DFT results

Within SevenNet-0 (machine-learned potential), ZrRuPdSi2 (I-4m2, no. 119) is found to have a Hill-averaged shear modulus G_H of 22.16 GPa, a polycrystalline Young's modulus (Hill) of 63.71 GPa, an elastic modulus C11 of 189.7 GPa, an elastic modulus C12 of 143.0 GPa, an elastic modulus C13 of 156.4 GPa and an elastic modulus C33 of 262.0 GPa.

Within MACE-MPA-0 (machine-learned potential), TiTaRuAl3 (Amm2, no. 38) is found to have a Hill-averaged shear modulus G_H of 45.67 GPa, a polycrystalline Young's modulus (Hill) of 125.0 GPa, a Poisson's ratio (Voigt–Reuss–Hill average) of 0.369, a polycrystalline longitudinal elastic wave velocity v_l of 5.466 km s⁻¹, a transverse wave speed c_T in a polycrystalline solid of 2.494 km s⁻¹ and a Debye temperature from elastic constants of 335.8 K.

Within GGA-PBEsol, KAg2YCl6 (R-3) is found to have a Hill-averaged shear modulus G_H of 5.50 GPa, a polycrystalline Young's modulus (Hill) of 14.72 GPa, an elastic modulus C11 of 28.08 GPa, an elastic modulus C12 of 14.90 GPa and an elastic modulus C13 of 9.40 GPa.

TiGe3Te8 (P2, no. 3) was studied in MACE-MPA-0 (machine-learned potential), where its Hill-averaged shear modulus G_H equals 9.79 GPa, its polycrystalline Young's modulus (Hill) equals 26.61 GPa, its max. Γ phonon freq. (computed cell) equals 173.7 cm^-1, its Poisson's ratio (Voigt–Reuss–Hill average) equals 0.359, its polycrystalline longitudinal elastic wave velocity v_l equals 2.734 km s⁻¹ and its transverse wave speed c_T in a polycrystalline solid equals 1.281 km s⁻¹.

Within GGA-PBEsol, MgZn2As2 (P-3m1, no. 164) is found to have a Hill-averaged shear modulus G_H of 33.05 GPa, a polycrystalline Young's modulus (Hill) of 85.33 GPa, an elastic modulus C11 of 128.1 GPa, an elastic modulus C12 of 52.67 GPa, an elastic modulus C13 of 32.80 GPa and an elastic modulus C33 of 121.7 GPa.

SnPbSi4C2Ge4 (Cm, no. 8) was studied in SevenNet-0 (machine-learned potential), where its Hill-averaged shear modulus G_H equals 22.62 GPa, its polycrystalline Young's modulus (Hill) equals 60.97 GPa, its max. Γ phonon freq. (computed cell) equals 656.2 cm^-1, its ΔE_mix vs. P3m1 SnSi2CGe2 and P3m1 PbSi2CGe2 equals -0.271 meV per atom, its Poisson's ratio (Voigt–Reuss–Hill average) equals 0.348 and its polycrystalline longitudinal elastic wave velocity v_l equals 4.381 km s⁻¹.

AgHg2GaS4 (I-42m, no. 121) was studied in PET-OMat-S (machine-learned potential), where its Hill-averaged shear modulus G_H equals 17.83 GPa, its polycrystalline Young's modulus (Hill) equals 48.16 GPa, its elastic modulus C11 equals 68.25 GPa, its elastic modulus C12 equals 47.22 GPa, its elastic modulus C13 equals 46.78 GPa and its elastic modulus C33 equals 65.83 GPa.

MoNi2Al (P63/mmc, no. 194) was studied in SevenNet-0 (machine-learned potential), where its Hill-averaged shear modulus G_H equals 43.00 GPa, its polycrystalline Young's modulus (Hill) equals 118.8 GPa, its elastic modulus C11 equals 221.5 GPa, its elastic modulus C12 equals 155.7 GPa, its elastic modulus C13 equals 119.9 GPa and its elastic modulus C33 equals 258.7 GPa.

MoP2 (C2/m) was studied in MACE-MPA-0 (machine-learned potential), where its Hill-averaged shear modulus G_H equals 88.67 GPa, its polycrystalline Young's modulus (Hill) equals 225.9 GPa, its Poisson's ratio (Voigt–Reuss–Hill average) equals 0.274, its polycrystalline longitudinal elastic wave velocity v_l equals 6.947 km s⁻¹, its transverse wave speed c_T in a polycrystalline solid equals 3.876 km s⁻¹ and its Debye temperature from elastic constants equals 523.2 K.

Ga2Al2N3P (Cmm2, no. 35) was studied in PET-OMAD-S (machine-learned potential), where its Hill-averaged shear modulus G_H equals 79.52 GPa, its polycrystalline Young's modulus (Hill) equals 202.2 GPa, its Poisson's ratio (Voigt–Reuss–Hill average) equals 0.272, its Vickers hardness (empirical model) equals 12.01 GPa, its polycrystalline longitudinal elastic wave velocity v_l equals 7.714 km s⁻¹ and its transverse wave speed c_T in a polycrystalline solid equals 4.320 km s⁻¹.

Ga4Se2TeS3 (P1, no. 1) was studied in PET-OMat-S (machine-learned potential), where its Hill-averaged shear modulus G_H equals 18.09 GPa, its polycrystalline Young's modulus (Hill) equals 43.70 GPa, its max. Γ phonon freq. (computed cell) equals 305.1 cm^-1, its ΔE_mix vs. Imm2 Ga2SeTe2 and Imm2 Ga2SeS2 equals 20.71 meV per atom, its Poisson's ratio (Voigt–Reuss–Hill average) equals 0.208 and its polycrystalline longitudinal elastic wave velocity v_l equals 3.395 km s⁻¹.

copper aluminum ditelluride (Pm, no. 6) was studied in PET-OMAD-S+D3(BJ) (machine-learned potential) (remark: doubtful), where its Hill-averaged shear modulus G_H equals 22.12 GPa, its polycrystalline Young's modulus (Hill) equals 56.16 GPa and its Poisson's ratio (Voigt–Reuss–Hill average) equals 0.269.

Within PET-OMAD-S (machine-learned potential), BeCdSn2Sb4 (I-4, no. 82) is found to have a Hill-averaged shear modulus G_H of 18.93 GPa, a polycrystalline Young's modulus (Hill) of 49.64 GPa, an elastic modulus C11 of 60.44 GPa, an elastic modulus C12 of 34.95 GPa, an elastic modulus C13 of 35.96 GPa and an elastic modulus C33 of 59.73 GPa.

Within GGA-PBEsol, Ca2Cu4SeO3 (Cm, no. 8) is found to have a Hill-averaged shear modulus G_H of 28.87 GPa, a polycrystalline Young's modulus (Hill) of 77.95 GPa, a Poisson's ratio (Voigt–Reuss–Hill average) of 0.350, a polycrystalline longitudinal elastic wave velocity v_l of 4.740 km s⁻¹, a transverse wave speed c_T in a polycrystalline solid of 2.276 km s⁻¹ and a Debye temperature from elastic constants of 318.1 K.

Within MACE-MPA-0 (machine-learned potential), BaSrLaRuO6 (R3, no. 146) (remark: not the ground state) is found to have a Hill-averaged shear modulus G_H of 40.16 GPa, a polycrystalline Young's modulus (Hill) of 107.8 GPa, a max. Γ phonon freq. (computed cell) of 695.1 cm^-1, a ΔE_mix vs. R-3 Ba2LaRuO6 and R-3 Sr2LaRuO6 of 8.411 meV per atom, a Poisson's ratio (Voigt–Reuss–Hill average) of 0.343 and a polycrystalline longitudinal elastic wave velocity v_l of 5.311 km s⁻¹.

Within PET-OMat-S (machine-learned potential), thallium lead iodide (R-3, no. 148) is found to have a Hill-averaged shear modulus G_H of 3.34 GPa, a polycrystalline Young's modulus (Hill) of 9.21 GPa, an elastic modulus C11 of 16.97 GPa, an elastic modulus C12 of 11.43 GPa, an elastic modulus C13 of 10.18 GPa and an elastic modulus C33 of 15.51 GPa.